Calculated properties

crystal; method; remark; thermochemical threshold at 0 K [eV]
gas-phase dissociative ionization e⁻ + Sc(vinyl)3 → Sc(vinyl)2 + C2H3⁺ + 2 e⁻; B2GP-PLYP-D3(BJ)//ωB97X-D3(BJ); not checked against measurements; 12.27